DD-r²SCAN gives the N–Hf complex (N_i–Hf_Al) in wurtzite aluminum nitride (lowest-energy structure taken separately for each charge) (remark: not checked against measurements) a relaxation volume for q = +1, EF at the VBM of 17.5 Å3, a relaxation volume for q = +1, EF at the CBM of 24.5 Å3, a ∂E^f/∂ε_biax, (001) plane, tensile ε > 0, q = +1, EF = VBM of -390 meV/%, a strain derivative of the defect formation energy for uniaxial stress along [100] (tensile strain positive), charge state +1, EF at the VBM, minimum over defect orientations of -180 meV/% and a formation energy change per unit tensile strain under [100] uniaxial stress, highest value over orientations, q = +1, EF at the valence band maximum of -70 meV/%.
PBEsol on rescaled r²SCAN geometries predicts that a suspended (001)-oriented film, 2.98 nm in thickness, of titanium disilicide (Fddd) (a < b < c, 14 atomic layers thick, ordered F adlayer on the top surface at 5.1 atoms/nm²) (remark: not checked against measurements) has a fluorine adsorption energy ΔE_ads per adatom (referenced to ½ F2, negative if favorable, without zero-point correction) of -4.42 eV.
r²SCAN with a full core hole gives an O atom (neighbours Zn at 1.86 Å (which has 3 O), In at 2.15 Å (6 O), In at 2.17 Å (6 O), In at 2.31 Å (5 O); 2.54 Å from the defect) at an O vacancy (charge 0; the missing O was bonded to 2 In, 1 Ga and 1 Zn; nearest metals Ga at 1.7 Å, In at 2.1 Å, In at 2.4 Å, Zn at 2.7 Å and Zn at 2.9 Å) in amorphous InGaZnO_x (In/Ga/Zn molar ratio 2/1/3) (remark: such values missed their lab check; a learned potential made the glass; it may ionize in a larger cell) a shift in the O K-edge absorption threshold with respect to the same atom without the defect of -0.23 eV and an O K-edge XAS centroid shift vs. the same atom in the defect-free structure of -0.21 eV.
RPBE//rev-vdW-DF2 predicts that NH2NH adsorbed on Ru(10-15) in the presence of 1.8 preadsorbed ethylbenzene molecules per nm² (1.69 nm² cell, PhEt: ethylbenzene) (remark: the same calculation in rev-vdW-DF2 missed its lab check on clean surfaces; the clean surface was searched harder than the layer; the clean surface's cell may differ in width) has a weakening of adsorption relative to the clean surface (positive if weaker) of 0.39 eV.
RPBE predicts that diffusion of silicon in bulk rhodium (remark: the same calculation in r2SCAN missed its lab check) has an activation enthalpy of diffusion, including any defect formation enthalpy of 2.62 eV.
PBEsol at r²SCAN's lattice gives Sn on Si's site next to interstitial Li in diamond cubic Si (Fd-3m) (charge +1, C2v symmetry, atom: the defect's Li, with 9 Si and 1 Sn as neighbours) a highest local vibrational mode (LVM) frequency with only this atom allowed to move (64-site supercell, single-k-point sampling) of 398 1/cm.
r2SCAN predicts that an O atom (neighbours Ga at 1.92 Å (which has 6 O), In at 2.03 Å (4 O), In at 2.20 Å (6 O); 3.03 Å from the defect) at an O vacancy (charge 0; the missing O was bonded to 1 In and 2 Ga; nearest metals In at 1.3 Å, Ga at 1.6 Å, In at 3.5 Å, Ga at 3.5 Å and Ga at 3.5 Å) in indium gallium oxide (amorphous, 1 In per 1 Ga) (remark: such values missed their lab check; a learned potential made the glass; includes a lasting rearrangement of the glass) has a ¹⁷O QCC (C_Q) of 6.12 MHz and an electric field gradient asymmetry parameter of 0.83.
r²SCAN ΔSCF on r²SCAN+rVV10 geometries gives a C atom (in C2H5Ga; bonded to 3 H and C) of the adsorbed product of the step O-H* + O-GaEt2* → (O)2GaEt* + C2H6 (earlier: GaEt3 binds at O-H and loses Et as C2H6) on amorphous InGaZnO4 with a surface OH density of 6.9 nm⁻² (θ = 0.86 nm⁻²) (remark: not checked against measurements; one small patch, and a learned potential made the glass; the surface is metastable, as it has a lower form; the product may have lower forms) a C 1s binding energy shift relative to C bonded to 3 H and C in gas-phase GaEt3 of -1.02 eV, an initial-state part of the C 1s shift (relative to C bonded to 3 H and C in gaseous GaEt3) of -0.04 eV and a final-state (screening) component of the C 1s core-level shift relative to C bonded to 3 H and one C neighbour in gaseous triethylgallium of -0.98 eV.
r²SCAN+rVV10 predicts that a shorted capacitor of wurtzite Al0.67Sc0.33N (0001) on W(110) and under Al(111) (8 cation planes thick, ordered alloy with zigzag chains of the rarer cation, bcc W and fcc Al strained to fit the film, abrupt single-domain model) (remark: not checked against measurements; an electrode reconstructed) has a difference in average electron barrier height of the two interfaces (polarization up minus down) of -0.23 eV, an energy difference between polarization states (up minus down) of 0.38 J/m^2 and a bias VTE on the top electrode for degenerate ±P states (linear approximation) of -0.17 V.
HSE06 on r²SCAN geometries predicts that an O atom (bonded to 1 In and 2 Ga; 3.29 Å from the defect) at an O vacancy (charge +2; the missing O was bonded to 2 In and 2 Ga; nearest metals Ga at 2.2 Å, Ga at 2.3 Å, In at 2.3 Å, In at 2.4 Å and Ga at 3.6 Å) in indium gallium oxide (amorphous, 3 In per 1 Ga) (remark: such values missed their lab check; a learned potential made the glass; the sign means little, as η is near 1) has a ¹⁷O QCC (C_Q) of -5.20 MHz.
r²SCAN+rVV10 gives Hf0.5Zr0.5O2:Na (6.25 cat%) in the monoclinic P21/c phase with compensating V_O on 4.69% of sites (fully relaxed Hf15Zr15Na2O61 supercell, one special quasi-random structure) (remark: not checked against measurements) an orientationally averaged ε∞ of 4.53.
PBEsol predicts that an uncharged 180° domain wall in an SnS-type monolayer of Sn2SSe (Sn and S above, Sn and Se below) (started on a row with an upper metal, two walls per 6 cells) (remark: not checked against measurements; the wall may be at a saddle, and functionals differ widely) has a wall line energy γDW (negative values indicate a preference for stripes) of 9.09 meV/Å and a maximum polar displacement within a domain as a fraction of the single-domain value of 0.61.
DD-PBE0 on HSE06 geometries predicts that Ca on Y's site next to F on O's site in cubic Y2O3 (Ia-3) (charge +1, spin 1/2, on the Y site with 6 O at a mean 2.28 Å, about C1 symmetry) has a net unpaired spin on all calcium atoms combined of 0.00 electrons, a net unpaired spin on all fluorine atoms combined of 0.00 electrons, a net unpaired spin on all oxygen atoms combined of 1.02 electrons and a net unpaired spin on all yttrium atoms combined of -0.02 electrons.
optB88-vdW//rev-vdW-DF2 gives the reaction Cu(hfac)(cod)* → Cu(cyclo[CCH2CH2CHCHCH2CH2CH])(hfac)* + H* on Al-terminated θ-CuAl2(001) precovered with 1.6 hfac per nm² (1.83 nm² cell, cod: 1,5-cyclooctadiene, hfac: hexafluoroacetylacetonate) (remark: the same calculation in rev-vdW-DF2 missed its lab check on clean surfaces' barriers; the barrier may be far too high, as the path may not begin at the reactant's lowest pose; the surface itself rearranges; the layer rearranges into a higher form than its reference, and a lower one may exist) an Ea,app (from the gas-phase reactant) of -1.44 eV.
RPBE ΔSCF on r²SCAN+rVV10 geometries predicts that a C atom (bonded to 2 H, N and C) of intact adsorbed EtNH2 on pristine RuAl(110) (θ = 1.00 nm⁻²) (remark: its lab check passed, but had no case like this) has a BE(C 1s) relative to the Fermi edge with single-line experimental calibration of 286.25 eV.
HSE06 predicts that B on Mg's site next to Sc on Mg's site in MgO (Fm-3m) (charge +1, spin 1/2, about Cs symmetry, nucleus: O with 1 B at 1.53 Å and 5 Mg at 2.09 to 2.40 Å, 1.53 Å from the atom with the most spin, mean of 2 alike) has a spin-up minus spin-down p occupation in the atom's PAW sphere of 0.020 electrons.
r²SCAN+rVV10 predicts that Eu-doped antipolar orthorhombic Pbca HfO2 with 6.25% Eu on the cation sites and 1.56% charge-compensating O vacancies on the O sites (fully relaxed Hf30Eu2O63 supercell, one special quasi-random structure) (remark: not checked against measurements) has a pseudocubic lattice parameter, shortest axis of 5.029 Å, an intermediate edge length of the pseudocubic cell of 5.077 Å and a length of the longest pseudocubic cell edge of 5.240 Å.
PBEsol ΔSCF on r²SCAN+rVV10 geometries gives a surface Zn atom (bonded to 3 O, and to Cl of the adsorbate; 1.6 Å below the adsorbate-free surface's top heavy atom) beside reacted SiMe3Cl (split into C3H10OSi (with OH from the slab, with no bond to the surface) and Cl (on Zn)) on hydroxylated wurtzite ZnO(10-10) (OH_t 3.0 nm⁻², OH_br 3.0 nm⁻², H2O 3.0 nm⁻²) (θ = 0.75 nm⁻²) (remark: its lab check passed, but had no case like this; other products may be lower) an EB(Zn 2p3/2) − EB(substrate Zn 2p3/2) of 0.58 eV.
DD-RSH-CAM gives As incorporated on the Zn sublattice (As_Zn) in ZnMgSe2 (P-4m2) (alloy with an ordered atomic arrangement) a 300 K emission peak width (FWHM) for capture of a VBM hole by the 0 charge state of 0.56 eV.
B3LYP-D4/C-PCM with 12 explicit outer waters gives the aqueous species Ru(C2H6NO)(C2H7NO)(H2O)2²⁺ (octahedral, doublet, ligand bound by 1 alcohol O, 1 alcohol OH and 2 amine N, protonated at coordinated alcohol O; ligand, in any protonation state: ethanolamine) an average of the Ru–O(alcohol) bond lengths of 1.951 Å, an average Ru–N(amine) bond length of 2.080 Å, a mean bond length from Ru to the ligand's alcohol OH of 2.138 Å, a mean Ru–O(H2O) bond length of 2.098 Å, a number of hydrogen bonds donated to outer-sphere water molecules of 8 and a count of accepted hydrogen bonds from outer-sphere water of 2.
HSE06 gives the vacancy–Mg complex (V_Ga–Mg_Ga) in α-gallium nitride (M_tot = 2 μ_B at q = -2, M_tot = 1 μ_B at q = -3) (remark: the pair isn't bound at some charges; such values missed their lab check) an E_rel (q = -2, from the q = -3 geometry) of 0.56 eV, a Huang-Rhys parameter for charge state -2, from the relaxed geometry of charge state -3 of 13, an effective phonon energy ħΩ in charge state -2, along the -2/-3 configuration coordinate of 35 meV, an E_rel (q = -3, from the q = -2 geometry) of 0.65 eV, a Huang-Rhys parameter for charge state -3, from the relaxed geometry of charge state -2 of 15 and an effective phonon energy ħΩ in charge state -3, along the -2/-3 configuration coordinate of 39 meV.
PBEsol ΔSCF on r²SCAN+rVV10 geometries predicts that an N atom (bonded to 2 C and Hf; one of 3 alike) of intact adsorbed Hf(NMe2)4 on F- and NH-terminated amorphous Si3N4 (4.3 and 4.3 per nm², respectively) (θ = 0.86 nm⁻²) (remark: not checked against measurements; one small patch, and a learned potential made the glass; the surface is metastable, as it has a lower form) has a core-level shift (CLS) of N 1s referenced to the N atom with 2 C and one Hf as nearest neighbors in an isolated Hf(NMe2)4 molecule of -0.12 eV.
transition-state theory with Eckart tunneling on PW6B95-D3(BJ)//ωB97X-D3(BJ) predicts that the homogeneous gas-phase protolytic reaction between Ta(CH3)3Cl2 and N2H4 producing Ta(NH2NH)(CH3)3Cl and HCl (remark: the same calculation in ωB97M-V missed its lab check on rates; one step's saddle wasn't found in DFT) has a log10 of the high-pressure-limit rate constant (cm³ molecule⁻¹ s⁻¹) at 100 °C of -15.3, a log10 of the high-pressure-limit rate constant (cm³ molecule⁻¹ s⁻¹) at 200 °C of -15.1, a log10 of the high-pressure-limit rate constant (cm³ molecule⁻¹ s⁻¹) at 300 °C of -15.0 and a log10 of the high-pressure-limit rate constant (cm³ molecule⁻¹ s⁻¹) at 400 °C of -14.8.
G0W0 from r²SCAN + r²SCAN relaxation energies predicts that Pd on Zn's site in Zn4SeS3 (P-43m) (an ordered alloy) (remark: less sure for a partly filled d or f shell; the host's gap may be too narrow; not converged with the cell's size; not checked against measurements) has a (-1/-2) level relative to the valence band maximum of 2.98 eV.
r²SCAN + Boltzmann transport predicts that Co2MoB4 (Immm) (remark: this method missed its lab check) has an electron mean free path in the a direction at 295 K, as the ρλ product over the electron-phonon resistivity of 12.9 nm, an electron mean free path λ along b at 295 K, from the ρλ product and the phonon-limited resistivity of 12.8 nm, an electron mean free path in the c direction at 295 K, as the ρλ product over the electron-phonon resistivity of 15.0 nm, an a-axis electron mean free path at 295 K (current-weighted average) of 14.8 nm, a current-weighted electron MFP along b at 295 K of 14.3 nm and a current-weighted electron mean free path along the c axis at 295 K of 16.1 nm.
collision-limit rate theory on CCSD(T)//ωB97X-D3(BJ) predicts that the gas-phase protolysis Ru(CH3O)F4 + CH3OH → Ru(CH3O)2F3 + HF (remark: the same calculation in ωB97M-V missed its lab check on rates; no saddle was found, and the real rate may be far lower; a ground state's spin is unsure; needs a change of spin, so may be far slower) has a log10 of an upper bound on the rate constant in cm³ molecule⁻¹ s⁻¹ (100 °C, quartet path, high-pressure limit) of -9.4, a log10 of an upper bound on the rate constant in cm³ molecule⁻¹ s⁻¹ (200 °C, quartet path, high-pressure limit) of -9.3, a log10 of an upper bound on the rate constant in cm³ molecule⁻¹ s⁻¹ (300 °C, quartet path, high-pressure limit) of -9.3 and a log10 of an upper bound on the rate constant in cm³ molecule⁻¹ s⁻¹ (400 °C, quartet path, high-pressure limit) of -9.3.
PBEsol on HSE06 geometries gives the W–Mg complex (W_Hf–Mg_Hf) in m-hafnium oxide (charge -2, spin 1, about C1 symmetry, nucleus: Hf with 7 O at 2.06 to 2.25 Å, 3.41 Å from the atom with the most spin) a Voronoi spin population of the atom of 0.009 electrons.
optB86b-vdW on r²SCAN geometries predicts that vacancy-mediated Sn diffusion in AlMo3 (Pm-3n) (substitutional on the Mo site, paired with V_Mo) (remark: the same calculation in r2SCAN missed its lab check; an upper bound) has a diffusion activation energy at constant vacancy concentration of 2.32 eV.
HSE06 predicts that an O vacancy with added 2 F near the interface of nitrided SiO2 on the polar faces of 4H-SiC (0.9 Å into nitrided a-SiO2 from interface 1 (Si-face 4H-SiC(0001)/SiO2)) (remark: one site in one model; not checked against measurements) has a binding energy (positive if bound) relative to 2 separate atoms of interstitial F 5.3 Å into the amorphous SiO2 (Fermi level at the VBM of 4H-SiC) of 7.95 eV, a binding energy (positive if bound) relative to 2 separate atoms of interstitial F 5.3 Å into the amorphous SiO2 (Fermi level at mid-gap of 4H-SiC) of 5.30 eV and a binding energy (positive if bound) relative to 2 separate atoms of interstitial F 5.3 Å into the amorphous SiO2 (Fermi level at the CBM of 4H-SiC) of 2.17 eV.
r²SCAN+rVV10 predicts that a Cl atom (in Cl3Si; bonded to Si, and to Pd of the surface) of reacted Si2Cl6 (split into Cl3Si (on Pd), 2 × Cl (on Pd) and ClSi (on Pd)) on adsorbate-free Pd (111) facet (θ = 0.95 nm⁻²) (remark: other products may be lower) has a Cl-Si bond distance of 2.18 Å, an adsorbate–substrate bond distance d(Cl–Pd) of 2.67 Å and a Δz above the uppermost heavy atom of the adsorbate-free surface of 2.6 Å.
LDA gives a bilayer of GaSe-type Ga2SeTe (Se-Ga-Ga-Te from the bottom) in AbbA CaaC stacking (sites lettered from the bottom, anions in capitals) (remark: not checked against measurements) a calculated band gap of 0.88 eV.
HSE06 on r²SCAN+rVV10 geometries predicts that polar orthorhombic HfO2 (space group 29) with cation-site Y at 6.25% and compensating O vacancies on 1.56% of the O sublattice (epitaxial constraint: polar phase (001), biaxial strain +2%, orientation of lowest energy for this phase, 1 SQS, Hf30Y2O63) (remark: not checked against measurements) has an energy of the highest filled state with respect to the polar Pca2_1 film's, with the anions as the alignment reference of -0.02 eV and a ΔEC relative to the polar Pca21 film (aligned at the anions) of 0.04 eV.